Simulation summary

We ran r2SCAN+rVV10 on a free-standing (110) film of 6 cation layers cut from rutile (P42/mnm) TiO2 (2×1 cell, bare, doped with 1 Al for Ti and 1 interstitial H per 38 Å² cell, dopants in the middle layers) (remark: not checked against measurements) and found that its solution energy (taking up corundum and H2O and giving off rutile TiO2) is -0.016 eV per Al and its absolute change in vacuum-level offset upon doping is 0.20 eV.